Simulation summary

At the r2SCAN+rVV10 level, PaRb3Sb3Se8 (space group #166) shows a formation energy of -1.0 eV atom⁻¹.